Within PBEsol, zircon ScVO4 (uniaxially strained by -3.6% along [001]) is found to have a median energy of the optical transitions of 6.414 eV, an energy relative to the unstrained cell of 13.27 meV/atom and a uniaxial stress, positive in tension of -10.33 GPa.
NbSiSe (P4/nmm) was studied in r²SCAN (remark: doubtful: it includes the strain energy of another functional's geometry), where its energy of formation equals -0.75 eV/atom.
Within HSE06, FePt2Ni (Pmmm) is found to have a calculated band gap of 0.00 eV.
LiAlC4N4 (P-43m) was studied in PBEsol (remark: without LO-TO splitting), where its top optical phonon equals 2271 cm-1.
Within HSE06+D3, CuAs2O6 (P-1) (uniaxially strained by -2.4% along [010]) is found to have a net moment of 0.11 μB/atom.
Within r2SCAN+D3(BJ), CH7N7O4 (Pc) (under biaxial strain of +1.2% in the (001) plane) (remark: doubtful) is found to have a hole mass (harmonic mean over directions) of 4.967 m_e.
MgAg2SiS2Se2 (C2) was studied in PBEsol, where its volume equals 22.7 Å³/atom.
Lu2Pt5Si2 (P4/mmm) was studied in PBEsol, where its density of states within about 0.2 eV of the Fermi level equals 0.330 states/eV per atom, its shear modulus (Hill average) equals 69.45 GPa, its Young's modulus (Hill average) equals 185.3 GPa, its elastic constant C11 equals 252.9 GPa, its elastic constant C12 equals 129.1 GPa and its elastic constant C13 equals 157.0 GPa.
Within LDA (VWN), CdBi2S4 (R-3m) is found to have a mean electron mass of 0.21 m_e.
Within PBEsol, Ba3SrPd4Te4 (C2) (under biaxial strain of -0.75% in the (010) plane) (remark: doubtful: the gap is so narrow that the bands may be inverted) is found to have a mean electron mass of 0.17 m_e.
SnS2 (Fd-3m) (+2.4% shear deformation between [001] and [110]) was studied in MACE-MPA-0 (machine-learned potential), where its energy relative to the unstrained cell equals 1.453 meV/atom and its shear stress equals 0.814 GPa.
C6H12N4O8Sn (P-1) was studied in r2SCAN+D3(BJ), where its energy of formation equals -0.33 eV/atom.
Within PBEsol, CuCrTe2 (R-3m) (P = 6 GPa) is found to have a volume of 21.8 Å³/atom.
FeInO4 (I41md) was studied in CHGNet 0.3.0 (machine-learned potential), where its lowest optical phonon at the zone centre (negative if imaginary) equals 32.36 cm⁻¹.
Within EAM (force field), W2Cu5Pt7Pd2 (I-42m) is found to have a lowest optical phonon at the zone centre (negative if imaginary) of 61.48 cm⁻¹.
MgAgHg2Te4 (Ama2) was studied in r2SCAN+SOC (remark: doubtful: it includes the strain energy of another functional's geometry), where its energy of formation equals -0.34 eV/atom.
Within r2SCAN+D3(BJ), Hf2S2SeTe (Cm) (P = 2 GPa) is found to have a volume of 24.0 Å³/atom.
Within r²SCAN, FeTlO3 (R-3) (+2.25% shear deformation between [1-100] and [11-20]) is found to have a largest spin moment on one atom of 2.417 μB, an energy relative to the unstrained cell of 1.108 meV/atom and a shear stress of 1.062 GPa.
Ca4NiAu3 (Pmm2) was studied in PET-OMat-S (machine-learned potential) (remark: without LO-TO splitting), where its top optical phonon equals 203 cm-1.
BaIrPtO6 (P312) (under biaxial strain of +1% in the (0001) plane) was studied in r2SCAN+rVV10, where its largest spin moment on one atom equals 1.373 μB.
Within mBEEF, V2Cu5Ni (P-4m2) is found to have a density of states within about 0.2 eV of the Fermi level of 0.773 states/eV per atom.
Within r²SCAN, Ta2TiMoSi4 (Pmm2) (+0.5% uniaxial strain along [010]) is found to have a density of states within about 0.2 eV of the Fermi level of 0.394 states/eV per atom, an energy relative to the unstrained cell of 0.287 meV/atom and a uniaxial stress, positive in tension of 1.042 GPa.
Cu4Cl2IBr (I-4) was studied in r²SCAN, where its hole mass (harmonic mean over directions) equals 0.777 m_e.
Ag2HgGeSe2Te2 (P1) was studied in PET-OMat-S (machine-learned potential), where its volume equals 30.3 Å³/atom.